Computed values

| Formula | System | Theory | Remark | Isotropic ²⁹Si hyperfine coupling a [MHz] | Axial ²⁹Si hyperfine coupling b (A∥ = a + 2b) [MHz] |
|---|---|---|---|---|---|
| 4H-silicon carbide | Ga on the Si site complexed with vanadium on the Si site, 4H polytype, charge -1, spin 1/2, on the hexagonal site of Si and the quasi-cubic site of Si, about Cs symmetry, nucleus: Si with 4 C at 1.85 to 1.90 Å, 3.11 Å from the atom with the most spin, mean of 2 alike | HSE06 | the isotropic part lacks core polarization | -22.5 | -1.66 |
| silicon | In on a lattice site complexed with an interstitial Ni atom, charge 0, spin 1/2, about Cs symmetry, nucleus: Si with 1 Ni at 2.27 Å and 4 Si at 2.34 to 2.45 Å, 2.27 Å from the atom with the most spin | r2SCAN on HSE06 geometries | the isotropic part lacks core polarization | -13.9 | -8.86 |